Crystal  Functional  Electron band mass [m_e]  experiment
CdTe  PBE+D3(BJ)+SOC  0.05  electron mass 0.11 m_e (298 K)